Formula & Symmetry & Functional & Remark & ΔE$_f$ [eV/atom] \\
\hline
SnSi$_4$C$_3$Ge$_2$ & Cm & HSE06 & - & 0.28 \\
GePb$_3$SiC$_4$Sn & P1 & AM05+SOC & doubtful: it includes the strain energy of another functional's geometry & 0.98 \\
Ag2ZnGeS2Se2 & Fmm2 & PET-OMAD-S (machine-learned potential) & - & -0.31 \\
LaSeCl & Pmmn & r2SCAN+D3(BJ) & - & -2.51 \\
WMoIrRh & Pmmm & r2SCAN & - & -0.25 \\
NaCuGaBO$_4$ & I$\bar{4}$ & r2SCAN & - & -1.83 \\
Ni2AgAu & P2/m & SevenNet-0 (machine-learned potential) & - & 0.20 \\
TaV2C & P63/mmc & optB88-vdW & doubtful: it includes the strain energy of another functional's geometry & -0.30 \\
In2GaAlP4 & P-4m2 & PBEsol & - & -0.33 \\
CoMgSb & F-43m & MACE-MPA-0 (machine-learned potential) & - & -0.17 \\
KHI2 & P63/mmc & PET-OMat-S+D3(BJ) (machine-learned potential) & - & -0.94 \\
Rb$_2$Li$_2$ThO$_4$ & C2/m & r2SCAN & - & -2.46 \\
ScSbTi$_4$O$_{11}$ & Cm & r2SCAN+D3(BJ)-ATM & - & -3.05 \\
Li4BaN2 & I41/amd & PBEsol+D3 & - & -0.67 \\
Ti$_2$Se & P6$_3$/mmc & SCAN & - & -0.80 \\
Pb$_4$Cd$_2$S$_3$Se$_3$ & C2/m & PET-OMat-S (machine-learned potential) & - & -0.52 \\